Calculated properties

r²SCAN gives trigonal ordered In0.5Al0.5P0.5As0.5 (P3m1) a Hill shear modulus of 37.81 GPa, a modulus of elasticity (Hill average) of 96.45 GPa, a stiffness matrix element C11 of 124.7 GPa, a stiffness matrix element C12 of 48.87 GPa and a stiffness matrix element C13 of 36.25 GPa.
MS2 predicts that cubic cesium trichlorostannate (Pm-3m) (lattice fixed to that of CsGeCl3) has a Hill shear modulus of 15.41 GPa, a modulus of elasticity (Hill average) of 41.89 GPa, a stiffness matrix element C11 of 112.0 GPa, a stiffness matrix element C12 of 18.65 GPa, a stiffness matrix element C44 of 5.67 GPa and a Voigt-Reuss-Hill Poisson ratio ν_VRH of 0.360.
PET-OMat-S (machine-learned potential) predicts that GaAl4N5 (R3m) has a Hill shear modulus of 120.6 GPa, a modulus of elasticity (Hill average) of 297.6 GPa, a stiffness matrix element C11 of 380.8 GPa, a stiffness matrix element C12 of 105.4 GPa, a stiffness matrix element C13 of 72.31 GPa and a stiffness matrix element C33 of 414.3 GPa.
MACE-MPA-0 (machine-learned potential) predicts that trigonal SnSi5C6 (P3m1) has a Hill shear modulus of 129.6 GPa, a modulus of elasticity (Hill average) of 318.0 GPa, a stiffness matrix element C11 of 387.8 GPa, a stiffness matrix element C12 of 116.7 GPa, a stiffness matrix element C13 of 75.85 GPa and a stiffness matrix element C33 of 434.0 GPa.